Calculated properties

compound, space group, system, method, remark, result
rhombohedral lanthanum aluminium oxide, "R-3c, #167", "(0001) biaxial strain, ε_∥ = +2%, ε_⊥ = 0", DFT-PBEsol, doubtful, elastic strain energy 11.87 meV atom⁻¹
tetragonal AuNiSi4, "P4/mmm, #123", external pressure of 3 GPa, DFT-PBE, -, volume per atom 15 Å3/atom